Simulation summary

Crystal & Space group & Method & Calculated E$_{gap}$ [eV] \\
\hline
tetragonal Ag5 O4 P1 Te1 & P4/nmm & DFT-HSE06 & 1.5 \\
trigonal Bi2 K1 Li1 Zn2 & P$\bar{3}$m1 & DFT-r2SCAN & 0.0 \\